- Au4NCl [I-4m2, tetragonal], at 4 GPa: PBEsol volume per atom 17.3 Å3/atom
- ordered Hf0.5Zr0.5O2 [P-4m2, tetragonal], (110)-plane biaxial strain: -0.5%: PBE lattice parameter a 3.603 angstrom, length of lattice vector c 5.220 angstrom, volumetric mass density 8.178 g/cm^3, mean nearest-neighbour (NN) spacing 2.077 angstrom, min. O–1NN distance 2.076 angstrom, d_max from O to its first coordination shell 2.078 angstrom
- SnPdCu2 [P2_1/m, monoclinic], (001)-plane biaxial strain: +0.5%: PBEsol volume per atom 14.6 Å3/atom
- SnZrPb2O6 [P4mm, tetragonal], (110)-plane biaxial strain: +1%: PBEsol out-of-plane strain ε⊥ for the (110) orientation -0.778 %